First-principles data

crystal, space group, system, method, result
tetragonal Ga5Ti2, P4/mbm, -, r²SCAN, rigidity modulus 71.8 GPa; Young's modulus of elasticity 175 GPa; Poisson's ratio (μ) 0.22; ρ 6.41 g/cm3; bulk modulus under hydrostatic loading 104 GPa; universal elastic anisotropy (A_U) 0.16
monoclinic Sc4SiTe3, P2/c, -, r²SCAN, "resistivity × MFP, worst axis 40.2 ×10⁻¹⁶ Ω m²"
tetragonal C4H6AgN3, I-42d, -, r2SCAN+rVV10, occupation n_1s per H atom 0.6; centroid of the occupied H 1s PDOS (E_VBM = 0) -5.88 eV
Lu2MgSe4, Fd-3m, -, r2SCAN+rVV10, DOS effective mass m_d* of the conduction band 0.38 m_e; conduction-band effective DOS at room temperature 6e+18 cm⁻³; energy separation between the two lowest conduction bands 0.51 eV; hole mass 0.89 m_e; density-of-states mass m_d* for holes 2.1 m_e; effective density of states in the valence band at room temperature 7.4e+19 cm⁻³
tetragonal AgPt6Sn, P4/mmm, -, r²SCAN, Fermi-level density of states g(E_F) in the presence of SOC 1.01 per eV per atom
FrAcPo2, R-3m, -, r2SCAN shifted to the HSE06 gap with spin–orbit coupling, refractive index at 589 nm (E ⊥ c) 3.26; c-axis refractive index at 589 nm 2.95
BiMgTeO6, P-31c, -, r²SCAN, "resistivity × MFP, worst axis 32.8 ×10⁻¹⁶ Ω m²"
tetragonal GaPtRuTi, I-4m2, 99Ru Mössbauer effect, r²SCAN, isomer shift (IS) at the Ru site relative to Ru metal -0.40 mm/s; ruthenium nuclear quadrupole coupling e²Qq 0.31 mm/s; EFG V_zz (Ru) 4.01 ×10²¹ V/m²; Ru quadrupolar asymmetry parameter η_Q 0.00
rhombohedral AsTe2Ti2, R-3m, -, r2SCAN+rVV10, mean imaginary dielectric constant ε₂ due to interband transitions at wavelengths of 800 to 2500 nm 15
monoclinic Cu2InSn2, C2/c, -, r²SCAN, absorption cross section per unit volume of a small sphere in water from 400 to 700 nm 7.7 μm²/μm³; absorption cross section per unit volume of a small sphere in water from 700 to 1350 nm 2.0 μm²/μm³
monoclinic BaCl8PuTl2, P2/m, -, HSE, calculated direct band gap 1.07 eV
cubic AsAu4La, F-43m, -, r²SCAN, ε′(633 nm) 4.1; imaginary part of the dielectric function at 633 nm 25